First-principles data

Within DD-RSH-CAM, rhombohedral cesium lead trifluoride is found to have a calculated widest DOS gap near the Fermi level EF of 6.340 eV and a calculated highest occupied to lowest unoccupied eigenvalue gap of 6.340 eV.
Within r2SCAN, the (010) surface of Mg2Ir2Al (Immm) (11.1 Å film) is found to have a density of states within about 0.2 eV of the Fermi energy of 0.425 states/eV per atom.
The (100) surface plane of YAgSe2 (yttrium silver selenide) (P-421m) (thickness t = 16.6 Å) was studied in LDA, where its IP equals 6.0 eV.
A hafnium-for-zirconium substitution (HfZr) in Zr2PbO2 (zirconium lead oxide) (I4/mmm) (doped with 10% hafnium) was studied in r2SCAN, where its a equals 3.689 Å, its c lattice constant equals 11.96 Å, its average bond length at the dopant site (4 nearest neighbors) equals 2.118 Å and its per-atom volume change ΔV/V0 equals -0.188 %.
A palladium-for-platinum substitution (PdPt) in Pt-Zn compound PtZn3 (I4/mmm) (substitution level 1/9) was studied in r2SCAN+SOC, where its density of states within about 0.4 eV of the Fermi energy equals 0.218 states/eV per atom.
The (11-20) surface of delafossite ScAgO2 (R-3m) (4.8 Å film) was studied in r2SCAN, where its specific surface energy equals 1.3 J m⁻².
Within LDA, a magnesium-for-silver substitution (MgAg) in CaAgZnSi2 (calcium silver zinc silicide) (I-4m2) (substitution level 1/5) (remark: doubtful: it includes the strain energy of another functional's geometry) is found to have a substitution energy of 0.3 eV.
Within r2SCAN+D3(BJ)-ATM, a neutral fluorine vacancy defect (VF) in CsAgZrF6 (cesium silver zirconium fluoride) (P312) (54-atom simulation cell, with respect to the elemental phases) is found to have an energy of formation of 5.5 eV.
Within BEEF-vdW, LaH2Cl (C2/m) is found to have an average volume per atom of 18 Å^3/atom.
The (100) surface plane of UOSe (uranium oxide selenide) (P4/nmm) (thickness t = 7.6 Å) was studied in PBEsol+SOC (remark: doubtful), where its work function φ equals 4.1 eV.
Within mBJ, Cd2MgZnO4 (cadmium magnesium zinc oxide) (P1) is found to have a harmonic average of the effective mass of holes over crystal directions of 1.316 m₀.
Within HSE06, a cadmium-for-gold substitution (CdAu) in Zr-Pd-Au compound Zr2PdAu (P4/mmm) (substitution level 1/8) is found to have a substitution energy of 0.9 eV.
A neutral selenium vacancy defect (VSe) in ZrSnS3Se (Imm2) (24-atom simulation cell, with respect to the elemental phases) was studied in r2SCAN, where its energy of formation equals 2.0 eV.
Within SCAN+rVV10, the (001) surface of RbBeF3 (P212121) (18.8 Å film) is found to have an IP of 7.7 eV.
The (010) surface plane of Ca-Mg-Sn compound CaMg5Sn6 (C2/m) (thickness t = 21.5 Å) was studied in r2SCAN, where its density of states within about 0.2 eV of the Fermi energy equals 0.418 states/eV per atom.
a (110)-oriented AgBSe2 surface (I-42d) (thickness t = 4.0 Å) was studied in HSE06+BSE, where its Eb^exc of the direct-exciton ground state equals 1.236 eV and its energy of the lowest optically active exciton equals 2.213 eV.
The (101) surface plane of Ru-Co-Al compound Ru2CoAl3 (P4/mmm) (thickness t = 5.6 Å) was studied in HISS (remark: doubtful: it includes the strain energy of another functional's geometry), where its specific surface energy equals 3.0 J m⁻².
Within HSE06, the (100) surface plane of La5SnTe4 (lanthanum tin telluride) (I4/m) (thickness t = 10.2 Å) is found to have a calculated band gap of 0.0 eV.
the Sr-Mg-Pt-Ga compound SrMgPtGa2 (Imm2) was studied in LDA (remark: doubtful: it includes the strain energy of another functional's geometry), where its formation energy per atom equals -0.6 eV per atom.
A film with its surfaces parallel to the (111) planes of Ta-Rh compound TaRh3 (thickness ≈ 11 Å, Pd substituted for the outermost Rh) was studied in PBEsol+DMFT, where its highest long-lived on-site d-electron moment in the paramagnetic (PM) phase equals 0.099 μ_B, its largest instantaneous d-electron local moment equals 1.256 μ_B and its quasiparticle mass renormalization equals 1.111.
a (11-20)-oriented RbAlPH surface (P63mc) (thickness t = 9.9 Å) was studied in PET-OMat-S (machine-learned potential), where its specific surface energy equals 0.4 J m⁻².
The (100) surface of Na4TlI5 (Immm) (9.1 Å film) was studied in HSE06, where its calculated band gap equals 3.6 eV.
As substituting for Se (site 4 of 5) in Zr2Pt3Se10 (P-3m1) (1 in 30) was studied in r2SCAN+rVV10, where its density of states within about 0.4 eV of the Fermi energy equals 0.143 states/eV per atom.
Tl2MnSnBr6 (thallium manganese tin bromide) (R-3) was studied in r2SCAN, where its harmonic average of the effective mass of holes over crystal directions equals 0.504 m₀ and its maximum local spin moment equals 4.490 μ_B.